In₂Ga₂SSe₃ [#8] | PBE+D3(BJ) | harmonic mean of the directional hole effective masses: 0.180 m_0